First-principles data

Compound; Space group; Case; Method; Result
SrMgZnSi2; P42/mmc, tetragonal; -; PET-OMat-S (machine-learned potential); "shear modulus (Hill average) 35.69 GPa; Young's modulus (Hill average) 87.16 GPa; elastic constant C11 97.74 GPa; elastic constant C12 21.85 GPa; elastic constant C13 29.90 GPa; elastic constant C33 112.0 GPa"
LuNiC2; P4/nmm, tetragonal; -; PET-OMat-S (machine-learned potential); "shear modulus (Hill average) 83.72 GPa; Young's modulus (Hill average) 216.5 GPa; elastic constant C11 259.2 GPa; elastic constant C12 120.1 GPa; elastic constant C13 115.5 GPa; elastic constant C33 362.4 GPa"
Rb3CrH6; Fm-3m, cubic; -; N12; "shear modulus (Hill average) 11.84 GPa; Young's modulus (Hill average) 30.05 GPa; elastic constant C11 47.53 GPa; elastic constant C12 8.70 GPa; elastic constant C44 8.41 GPa; largest spin moment on one atom 2.798 μB"
Sb4N6O; Pnnm; -; GGA-PBEsol; "shear modulus (Hill average) 20.18 GPa; Young's modulus (Hill average) 54.18 GPa; Poisson's ratio (Hill average) 0.342; longitudinal speed of sound in a polycrystal 4.503 km/s; transverse speed of sound in a polycrystal 2.205 km/s"
CuTiN2; Pnma, orthorhombic; -; PET-OMat-S (machine-learned potential); "shear modulus (Hill average) 55.52 GPa; Young's modulus (Hill average) 149.3 GPa; Poisson's ratio (Hill average) 0.344; longitudinal speed of sound in a polycrystal 6.682 km/s; transverse speed of sound in a polycrystal 3.257 km/s; elastic Debye temperature 489.0 K"
CsNa2SbSe4; I-42m, tetragonal; -; GGA-PBEsol; "shear modulus (Hill average) 7.37 GPa; Young's modulus (Hill average) 19.50 GPa; elastic constant C11 37.97 GPa; elastic constant C12 18.48 GPa; elastic constant C13 10.83 GPa"
CoRu2Cu; P4/mmm, tetragonal; -; SevenNet-0 (machine-learned potential); "shear modulus (Hill average) 15.07 GPa; Young's modulus (Hill average) 44.05 GPa; elastic constant C11 245.3 GPa; elastic constant C12 175.4 GPa; elastic constant C13 157.7 GPa; elastic constant C33 235.0 GPa"
Pb4CdSnS6; P2/m; -; GGA-PBEsol; "shear modulus (Hill average) 27.47 GPa; Young's modulus (Hill average) 71.87 GPa; Poisson's ratio (Hill average) 0.308; longitudinal speed of sound in a polycrystal 3.728 km/s; transverse speed of sound in a polycrystal 1.963 km/s; elastic Debye temperature 225.6 K"
Li5RuO4; C2/m; -; MACE-MPA-0 (machine-learned potential); "shear modulus (Hill average) 37.57 GPa; Young's modulus (Hill average) 96.50 GPa; Poisson's ratio (Hill average) 0.284; longitudinal speed of sound in a polycrystal 6.335 km/s; transverse speed of sound in a polycrystal 3.477 km/s; elastic Debye temperature 524.1 K"
NaScSSe; R3m; -; SevenNet-0 (machine-learned potential); "shear modulus (Hill average) 23.44 GPa; Young's modulus (Hill average) 60.22 GPa; elastic constant C11 89.68 GPa; elastic constant C12 32.12 GPa; elastic constant C13 27.24 GPa; elastic constant C33 70.85 GPa"
ordered TaPdAl0.5In0.5; P-4m2, tetragonal; -; SevenNet-l3i5 (machine-learned potential); "shear modulus (Hill average) 30.48 GPa; Young's modulus (Hill average) 85.49 GPa; elastic constant C11 189.0 GPa; elastic constant C12 131.2 GPa; elastic constant C13 118.2 GPa; elastic constant C33 198.8 GPa"
Ca2FeRu3Si2P2; Iba2, orthorhombic; -; PET-OMat-S (machine-learned potential); "shear modulus (Hill average) 75.40 GPa; Young's modulus (Hill average) 184.7 GPa; highest zone-centre vibration of the computed cell 415.2 cm⁻¹; energy relative to the C2 order -0.327 meV/atom; Poisson's ratio (Hill average) 0.225; longitudinal speed of sound in a polycrystal 6.089 km/s"
Pd5Cu3; P4/mmm, tetragonal; keeping the Au5Cu3 lattice; MACE-MPA-0 (machine-learned potential); "shear modulus (Hill average) 31.61 GPa; Young's modulus (Hill average) 83.71 GPa; elastic constant C11 123.8 GPa; elastic constant C12 42.90 GPa; elastic constant C13 72.64 GPa; elastic constant C33 90.49 GPa"
Bi2CF2; P-3m1, trigonal; keeping the Y2CF2 lattice; GGA-PBEsol; "shear modulus (Hill average) 44.25 GPa; Young's modulus (Hill average) 122.9 GPa; elastic constant C11 218.9 GPa; elastic constant C12 164.3 GPa; elastic constant C13 156.1 GPa; elastic constant C33 262.7 GPa"
BaSrPCl; R3m, rhombohedral; -; PET-MAD-S 1.6 (machine-learned potential); "shear modulus (Hill average) 18.11 GPa; Young's modulus (Hill average) 44.67 GPa; elastic constant C11 58.11 GPa; elastic constant C12 16.60 GPa; elastic constant C13 16.13 GPa; elastic constant C33 40.64 GPa"
Ca3Au2Mg2Sb4; P-3m1, trigonal; -; MACE-MPA-0 (machine-learned potential); "shear modulus (Hill average) 25.05 GPa; Young's modulus (Hill average) 63.51 GPa; elastic constant C11 96.10 GPa; elastic constant C12 44.16 GPa; elastic constant C13 23.37 GPa; elastic constant C33 57.96 GPa"